Q: What does r²SCAN + spin-orbit coupling give for NiK2As2 (Cmcm) (remark: The undoped crystal's own electrons and holes change the coefficient by 10 μV/K or more up to 10¹⁸ per cm³ at 300 K, up to 10²⁰ at 600 K and up to 10²⁰ at 900 K, and the second set's often at heavier doping and lower temperature too. Those values, of which some even have their sign reversed, hang on the gap, and on giving electrons and holes the same relaxation time. r2SCAN usually makes a gap too narrow. HSE06 gives these bands a gap of 1.41 eV)?
A: The thermopower S (undoped, T = 300 K) is -399 uV/K, the thermopower S (undoped, T = 600 K) is -212 uV/K and the thermopower S (undoped, T = 900 K) is -153 uV/K.

Task: estimate the r²SCAN + spin-orbit coupling result for CuLaTeS (P2_1/c) (remark: The undoped crystal's own electrons and holes change the coefficient by 10 μV/K or more up to 10¹⁸ per cm³ at 600 K and up to 10¹⁹ at 900 K, and the second set's often at heavier doping and lower temperature too. Those values hang on the gap, and on giving electrons and holes the same relaxation time. r2SCAN usually makes a gap too narrow. HSE06 gives these bands a gap of 0.87 eV).
Answer: undoped Seebeck coefficient along the best-conducting direction at 300 K -276 uV/K, undoped Seebeck coefficient along the best-conducting direction at 600 K -211 uV/K, undoped Seebeck coefficient along the best-conducting direction at 900 K -158 uV/K, intrinsic thermopower along the second most conductive direction at 300 K 152 uV/K, intrinsic thermopower along the second most conductive direction at 600 K 38 uV/K and intrinsic thermopower along the second most conductive direction at 900 K 8 uV/K

Task: estimate the r²SCAN + spin-orbit coupling result for HgMgSi2P4 (I-4).
Answer: thermopower S (undoped, T = 900 K) -523 uV/K

Task: estimate the r²SCAN + spin-orbit coupling result for Ba5P2O2 (Ima2).
Answer: thermopower S (undoped, T = 900 K) -577 uV/K

Q: What does r²SCAN + spin-orbit coupling give for 2H-molybdenum diselenide (remark: The undoped crystal's own electrons and holes change the coefficient by 10 μV/K or more up to 10¹⁸ per cm³ at 900 K, and the second set's often at heavier doping and lower temperature too. Those values hang on the gap, and on giving electrons and holes the same relaxation time. r2SCAN usually makes a gap too narrow. HSE06 gives these bands a gap of 1.37 eV)?
A: The thermopower S (undoped, T = 600 K) is -192 uV/K and the thermopower S (undoped, T = 900 K) is -110 uV/K.

Task: estimate the HSE06 + spin-orbit coupling result for BaAg2GeSeS3 (Cm).
Answer: undoped Seebeck coefficient along the best-conducting direction at 900 K -321 uV/K, intrinsic thermopower along the second most conductive direction at 900 K -346 uV/K and undoped Seebeck coefficient along the third-best conducting direction at 900 K -404 uV/K

Task: estimate the r²SCAN + spin-orbit coupling result for ZnSiSb2 (I-42d) (remark: The undoped crystal's own electrons and holes change the coefficient by 10 μV/K or more up to 10¹⁹ per cm³ at 900 K, and the second set's often at heavier doping and lower temperature too. Those values hang on the gap, and on giving electrons and holes the same relaxation time. r2SCAN usually makes a gap too narrow. HSE06 gives these bands a gap of 1.02 eV).
Answer: thermopower S (undoped, T = 600 K) -96 uV/K and thermopower S (undoped, T = 900 K) -83 uV/K

Q: What does HSE06 + spin-orbit coupling give for indium monofluoride (InF) (P4/nmm)?
A: The thermopower S (undoped, T = 300 K) is -8 uV/K, the thermopower S (undoped, T = 600 K) is -16 uV/K and the thermopower S (undoped, T = 900 K) is -23 uV/K.

Task: estimate the r²SCAN + spin-orbit coupling result for Ir3DyB2 (P6/mmm) (remark: The undoped crystal's own electrons and holes change the coefficient by 10 μV/K or more up to 10²¹ per cm³ at 300 K, up to 10²¹ at 600 K and up to 10²¹ at 900 K, and the second set's often at heavier doping and lower temperature too. Those values, of which some even have their sign reversed, hang on the overlap, and on giving electrons and holes the same relaxation time. r2SCAN can close a real gap. In the DFT code and without spin-orbit coupling, HSE06 gives these bands no gap).
Answer: a-axis Seebeck coefficient α_a (undoped, T = 300 K) -2 uV/K, a-axis Seebeck coefficient α_a (undoped, T = 600 K) -7 uV/K, a-axis Seebeck coefficient α_a (undoped, T = 900 K) -15 uV/K, Seebeck coefficient S_c of the undoped material at 300 K -16 uV/K, Seebeck coefficient S_c of the undoped material at 600 K -28 uV/K and Seebeck coefficient S_c of the undoped material at 900 K -35 uV/K

Task: estimate the HSE06 + spin-orbit coupling result for Ca3Sr2Sb4 (P2_1/c).
Answer: undoped Seebeck coefficient along the best-conducting direction at 300 K 155 uV/K, undoped Seebeck coefficient along the best-conducting direction at 600 K 51 uV/K, undoped Seebeck coefficient along the best-conducting direction at 900 K 4 uV/K, intrinsic thermopower along the second most conductive direction at 300 K -649 uV/K, intrinsic thermopower along the second most conductive direction at 600 K -474 uV/K and intrinsic thermopower along the second most conductive direction at 900 K -388 uV/K

Q: What does r²SCAN + spin-orbit coupling give for Pd5ZnSe (P4/mmm) (remark: The undoped crystal's own electrons and holes change the coefficient by 10 μV/K or more up to 10²¹ per cm³ at 300 K, up to 10²¹ at 600 K and up to 10²¹ at 900 K, and the second set's often at heavier doping and lower temperature too. Those values hang on the overlap, and on giving electrons and holes the same relaxation time. r2SCAN can close a real gap. HSE06 gives these bands no gap)?
A: The a-axis Seebeck coefficient α_a (undoped, T = 300 K) is 12 uV/K, the a-axis Seebeck coefficient α_a (undoped, T = 600 K) is 22 uV/K, the a-axis Seebeck coefficient α_a (undoped, T = 900 K) is 29 uV/K, the Seebeck coefficient S_c of the undoped material at 300 K is 16 uV/K, the Seebeck coefficient S_c of the undoped material at 600 K is 33 uV/K and the Seebeck coefficient S_c of the undoped material at 900 K is 44 uV/K.

Q: What does r²SCAN + spin-orbit coupling give for CuBaSi2P3 (P2_1/m) (remark: The undoped crystal's own electrons and holes change the coefficient by 10 μV/K or more up to 10¹⁸ per cm³ at 900 K, and the second set's often at heavier doping and lower temperature too. Those values hang on the gap, and on giving electrons and holes the same relaxation time. r2SCAN usually makes a gap too narrow. HSE06 gives these bands a gap of 1.13 eV)?
A: The undoped Seebeck coefficient along the best-conducting direction at 600 K is -188 uV/K, the undoped Seebeck coefficient along the best-conducting direction at 900 K is -144 uV/K, the intrinsic thermopower along the second most conductive direction at 600 K is -106 uV/K, the intrinsic thermopower along the second most conductive direction at 900 K is -79 uV/K, the undoped Seebeck coefficient along the third-best conducting direction at 600 K is -157 uV/K and the undoped Seebeck coefficient along the third-best conducting direction at 900 K is -134 uV/K.

Q: What does HSE06 + spin-orbit coupling give for Ti2HfN4 (Cmcm)?
A: The Seebeck coefficient S_c of the undoped material at 300 K is 27 uV/K, the Seebeck coefficient S_c of the undoped material at 600 K is 44 uV/K and the Seebeck coefficient S_c of the undoped material at 900 K is 54 uV/K.

Task: estimate the r²SCAN + spin-orbit coupling result for Rb3BAs2 (C2/c).
Answer: undoped Seebeck coefficient along the best-conducting direction at 900 K -944 uV/K, intrinsic thermopower along the second most conductive direction at 900 K -751 uV/K and undoped Seebeck coefficient along the third-best conducting direction at 900 K -642 uV/K

Q: What does r²SCAN + spin-orbit coupling give for digallium tritelluride (Ga2Te3) (Cc) (remark: The undoped crystal's own electrons and holes change the coefficient by 10 μV/K or more up to 10¹⁸ per cm³ at 900 K, and the second set's often at heavier doping and lower temperature too. Those values hang on the gap, and on giving electrons and holes the same relaxation time. r2SCAN usually makes a gap too narrow. HSE06 gives these bands a gap of 1.15 eV)?
A: The thermopower S (undoped, T = 600 K) is -89 uV/K and the thermopower S (undoped, T = 900 K) is -111 uV/K.

Task: estimate the HSE06 + spin-orbit coupling result for AsTeSe2 (P1).
Answer: thermopower S (undoped, T = 900 K) -151 uV/K

Task: estimate the HSE06 + spin-orbit coupling result for Mg4BaSi3 (P4/mmm).
Answer: a-axis Seebeck coefficient α_a (undoped, T = 300 K) 22 uV/K, a-axis Seebeck coefficient α_a (undoped, T = 600 K) 32 uV/K, a-axis Seebeck coefficient α_a (undoped, T = 900 K) 34 uV/K, Seebeck coefficient S_c of the undoped material at 300 K 78 uV/K, Seebeck coefficient S_c of the undoped material at 600 K 101 uV/K and Seebeck coefficient S_c of the undoped material at 900 K 98 uV/K

Task: estimate the r²SCAN + spin-orbit coupling result for CoB (Pnma) (remark: The undoped crystal's own electrons and holes change the coefficient by 10 μV/K or more up to 10²¹ per cm³ at 300 K, up to 10²¹ at 600 K and up to 10²¹ at 900 K, and the second set's often at heavier doping and lower temperature too. Those values, of which some even have their sign reversed, hang on the overlap, and on giving electrons and holes the same relaxation time. r2SCAN can close a real gap. HSE06 gives these bands a gap of 0.11 eV).
Answer: thermopower S (undoped, T = 300 K) 3 uV/K, thermopower S (undoped, T = 600 K) -9 uV/K and thermopower S (undoped, T = 900 K) -26 uV/K

Q: What does r²SCAN + spin-orbit coupling give for AgSnAsTe3 (P21/m) (remark: The undoped crystal's own electrons and holes change the coefficient by 10 μV/K or more up to 10¹⁹ per cm³ at 600 K and up to 10²⁰ at 900 K, and the second set's often at heavier doping and lower temperature too. Those values, of which some even have their sign reversed, hang on the gap, and on giving electrons and holes the same relaxation time. r2SCAN usually makes a gap too narrow. HSE06 gives these bands a gap of 0.54 eV)?
A: The undoped Seebeck coefficient along the best-conducting direction at 300 K is 308 uV/K, the undoped Seebeck coefficient along the best-conducting direction at 600 K is 107 uV/K, the undoped Seebeck coefficient along the best-conducting direction at 900 K is 29 uV/K, the intrinsic thermopower along the second most conductive direction at 300 K is -440 uV/K, the intrinsic thermopower along the second most conductive direction at 600 K is -287 uV/K and the intrinsic thermopower along the second most conductive direction at 900 K is -225 uV/K.

Q: What does r²SCAN + spin-orbit coupling give for As2P (C2/m) (remark: The undoped crystal's own electrons and holes change the coefficient by 10 μV/K or more up to 10¹⁸ per cm³ at 900 K, and the second set's often at heavier doping and lower temperature too. Those values hang on the gap, and on giving electrons and holes the same relaxation time. r2SCAN usually makes a gap too narrow. HSE06 gives these bands a gap of 1.47 eV)?
A: The undoped Seebeck coefficient along the best-conducting direction at 600 K is 135 uV/K, the undoped Seebeck coefficient along the best-conducting direction at 900 K is 42 uV/K, the intrinsic thermopower along the second most conductive direction at 600 K is -647 uV/K, the intrinsic thermopower along the second most conductive direction at 900 K is -443 uV/K, the undoped Seebeck coefficient along the third-best conducting direction at 600 K is -628 uV/K and the undoped Seebeck coefficient along the third-best conducting direction at 900 K is -449 uV/K.

Task: estimate the r²SCAN + spin-orbit coupling result for HgAg2SiSeS3 (Cm) (remark: The undoped crystal's own electrons and holes change the coefficient by 10 μV/K or more up to 10¹⁸ per cm³ at 600 K and up to 10¹⁹ at 900 K, and the second set's often at heavier doping and lower temperature too. Those values, of which some even have their sign reversed, hang on the gap, and on giving electrons and holes the same relaxation time. r2SCAN usually makes a gap too narrow. HSE06 gives these bands a gap of 1.33 eV).
Answer: thermopower S (undoped, T = 600 K) -383 uV/K and thermopower S (undoped, T = 900 K) -272 uV/K

Task: estimate the r²SCAN + spin-orbit coupling result for IrGa3 (P42/mnm) (remark: The undoped crystal's own electrons and holes change the coefficient by 10 μV/K or more up to 10²⁰ per cm³ at 300 K, up to 10²⁰ at 600 K and up to 10²¹ at 900 K, and the second set's often at heavier doping and lower temperature too. Those values, of which some even have their sign reversed, hang on the gap, and on giving electrons and holes the same relaxation time. HSE06 gives these bands no gap).
Answer: a-axis Seebeck coefficient α_a (undoped, T = 300 K) -79 uV/K, a-axis Seebeck coefficient α_a (undoped, T = 600 K) -89 uV/K, a-axis Seebeck coefficient α_a (undoped, T = 900 K) -128 uV/K, Seebeck coefficient S_c of the undoped material at 300 K 140 uV/K, Seebeck coefficient S_c of the undoped material at 600 K 100 uV/K and Seebeck coefficient S_c of the undoped material at 900 K 44 uV/K

Task: estimate the HSE06 + spin-orbit coupling result for Ba4Au2AsP (P2/m).
Answer: undoped Seebeck coefficient along the best-conducting direction at 600 K -784 uV/K, undoped Seebeck coefficient along the best-conducting direction at 900 K -552 uV/K, intrinsic thermopower along the second most conductive direction at 600 K -698 uV/K, intrinsic thermopower along the second most conductive direction at 900 K -529 uV/K, undoped Seebeck coefficient along the third-best conducting direction at 600 K -758 uV/K and undoped Seebeck coefficient along the third-best conducting direction at 900 K -505 uV/K

Q: What does HSE06 + spin-orbit coupling give for PdAg2O2 (Immm)?
A: The thermopower S (undoped, T = 600 K) is -143 uV/K and the thermopower S (undoped, T = 900 K) is -144 uV/K.